Calculated properties

AuBe5-type HfNi$_{5}$(110) surface, 2 Ni termination above HfNi$_{3}$ and, on the other side, HfNi$_{3}$ termination above 2 Ni by DFT-r2SCAN → mean surface energy 2.43 J/m², mean tensile surface stress averaged over directions 2.2 N/m
Ca$_{2}$NiRhSn$_{4}$(001) surface (Amm2, no. 38), Ca termination above 2 Sn and Ni and, on the other side, Ca termination above 2 Sn and Rh by DFT-r2SCAN → mean surface energy 0.67 J/m², mean tensile surface stress averaged over directions 0.5 N/m
Ag$_{2}$SnTe$_{3}$ (Imm2, no. 44) by r2SCAN+rVV10 → formation energy -0.12 eV per atom
TaSbS$_{4}$ (P2/m, no. 10) by r2SCAN+rVV10 → calculated layer band gap 0.00 eV